Calculated properties

Within PBEsol, a neutral Mg antisite on the Al site (4-fold site) in magnesium aluminum oxide (MgAl2O4) (Imma, orthorhombic) (simulation box of 28 atoms) is found to have a mean outward NN displacement Δr around the defect of 0.116 angstrom and a maximum change in position of a host atom of 0.124 angstrom. A sheet of WMo2S3Se3 (Cm) (1 layer) was studied in PBE+D3(BJ), where its E_form equals -0.72 eV per atom. Within LDA, the (100) face of ordered InP0.4As0.4Sb0.2 (I-4m2, tetragonal) (slab thickness = 6.4 Å) is found to have an E_vac − E_VBM of 4.89 eV. A neutral vacancy on the O sublattice (next to 2 Ti) in macedonite (lead titanium oxide) (+2% biaxial strain in the (001) plane, 40-atom supercell) was studied in PBE, where its calculated widest gap in the density of states around EF equals 1.277 eV and its calculated occupied-unoccupied gap equals 0.000 eV. A two-dimensional (2D) nanosheet of antimony tritelluride (Sb2Te3) (Pnma, orthorhombic) (1-layer) was studied in HSE06@PBE, where its E_vac − E_CBM equals 3.83 eV. FeCoPtNi (Pmmm) was studied in PET-OMat-S (machine-learned potential), where its Hill shear modulus equals 96.52 GPa and its polycrystalline Young's modulus (Hill) equals 245.3 GPa. Ge3Si3N8 (P-6) was studied in HSE06@PBE, where its calculated widest gap in the density of states around EF equals 4.367 eV and its calculated occupied-unoccupied gap equals 4.367 eV. Within vdW-DF, ordered K0.5Rb0.5LaSn2O6 (I4/mmm, tetragonal) is found to have an electron effective mass of 0.17 m₀. Within revPBE, Ba4Sc2TaNbO12 (I4/mmm) (remark: doubtful: it includes the strain energy of another functional's geometry) is found to have an E_form of -3.01 eV per atom. Within PBE, the (0001) face of Cu3 In1 O2 (R-3m, rhombohedral) (slab thickness = 6.5 Å) is found to have a nearest-neighbor distance averaged over all atoms of 1.945 angstrom, an extent of the slab's atomic coordinates along the surface normal of 4.113 angstrom and a minimum distance between any two atoms of 1.853 angstrom. A (111) thin film of copper (Cu) (approximately 10 Å thick, with Ni on the outermost Cu sites) was studied in PBEsol, where its N(E) within ~0.2 eV of EF equals 1.043 states/eV per atom, its spin polarization near EF equals -54.21 % and its largest local magnetic moment (spin contribution) equals 0.421 Bohr magnetons. Within r²SCAN, EuAg2Au3 (P6/mmm) (remark: doubtful) is found to have a N(E) within ~0.4 eV of EF of 0.893 states/eV per atom and a spin polarization near EF of 58.68 %.